Calculated properties

compound & symmetry & theory & result \\
\hline
tetragonal Bi$_2$Pt$_2$Sr & P4/nmm & r2SCAN+rVV10 & interband ε$_2$ at 0.5 eV 73; interband ε$_2$ at 0.75 eV 37; interband ε$_2$ at 1 eV 22; interband ε$_2$ at 1.25 eV 21; interband ε$_2$ at 1.5 eV 18; interband ε$_2$ at 2 eV 17 \\
trigonal RhPt$_2$Te$_6$ & P$\bar{3}$1m & r2SCAN+rVV10 & resistivity–mean free path product along the worst axis 45.1 ×10⁻¹⁶ Ω m² \\
trigonal PaNaCsBr$_6$ & P$\bar{3}$1c & r2SCAN+rVV10 & electric field gradient V$_{zz}$ at Cs -2.98 ×10²¹ V/m²; Cs-site field-gradient asymmetry parameter 0.00; unsigned quadrupole coupling constant (QCC) of Cs 0.247 MHz; position of the highest-frequency peak in the cesium NQR spectrum 0.053 MHz; electric field gradient V$_{zz}$ at Na 0.038 ×10²¹ V/m²; Na-site field-gradient asymmetry parameter 0.00 \\
monoclinic TiNa$_2$Sb$_2$Se$_6$ & C2/m & r2SCAN + SOC & valence-band spin-splitting energy 0.00 meV; valence-band linear Rashba/Dresselhaus spin-splitting coefficient 0.00 eV Å; spin splitting of the conduction band 0.00 meV; k-linear conduction-band spin-splitting coefficient 0.00 eV Å \\